DFT results

hydroxylated (0001) slab of hexagonal La₂O₃ (OH coverage: 10.0 nm⁻²), Ta atom (in C8H24N4Ta; bonded to 4 N, and to 2 O of the surface) of the adsorbed product of the step O-H* + Ta(NMe2)5 → O-Ta(NMe2)4* + HNMe2, coverage 0.83 per nm² by HSE06 ΔSCF on r²SCAN+rVV10 geometries (remark: not checked against measurements; one of several forms of this termination; the surface is metastable, as it has a lower form; the product may have lower forms; a little less sure, as it converged slowly; less sure for a transition metal in a compound) → core-level Ta 4f7/2 binding-energy shift (relative to Ta bonded to 5 N in gaseous Ta(NMe2)5) -0.96 eV
clean, distorted cubic TaN(100) surface, surface Ta atom (bonded to 5 N, and to C of the adsorbate; 0.5 Å below the adsorbate-free surface's top heavy atom; one of 2 alike) beside intact adsorbed pyrrole, coverage 0.65 per nm² by r²SCAN ΔSCF on r²SCAN+rVV10 geometries (remark: its lab check passed, but had no case like this; the thin slab distorts; the surface is metastable, as it has a lower form; the slab is probably too thin, so it may be 0.4 eV off) → core-level Ta 4f7/2 binding-energy shift (relative to the substrate's own line) -0.27 eV, initial-state part of the Ta 4f7/2 shift (relative to the substrate's own line) -0.40 eV, final-state (screening) part of the Ta 4f7/2 shift (relative to the substrate's own line) 0.13 eV
hydroxylated (0001) surface of wurtzite ZnO with 5.6 bridging OH groups per nm², Ta atom (in Cl4Ta; bonded to 4 Cl, and to 2 O of the surface) of reacted TaCl5 (split into Cl4Ta (on O and Zn) and Cl (on Zn)), coverage 0.92 per nm² by HSE06 ΔSCF on r²SCAN+rVV10 geometries (remark: not checked against measurements; the slab has an unscreened polarization field; other products may be lower; less sure, as electrons probably drifted into a level that the hole pulls down; less sure for a transition metal in a compound) → core-level Ta 4f7/2 binding-energy shift (relative to Ta bonded to 5 Cl in gaseous TaCl5) -4.24 eV